First-principles data

Q: What does rev-vdW-DF2 give for Ti(NH3)Cp2 adsorbed on N/Ti-terminated TiN(100)?
A: The shortest Ti-N distance (adsorbate Ti, surface N) is 2.01 Å, the nearest-neighbour distance from adsorbate Ti to surface Ti is 3.03 Å, the shortest C-Ti distance (adsorbate C, surface Ti) is 2.54 Å, the shortest H-Ti distance (adsorbate H, surface Ti) is 2.15 Å, the maximum C-C bond length within the adsorbate is 1.44 Å and the longest intra-adsorbate Ti-C bond length is 2.54 Å.